Computed values

r²SCAN predicts that L12 CuAu3 has a net magnetic moment μ of 0.00 Bohr magnetons per atom.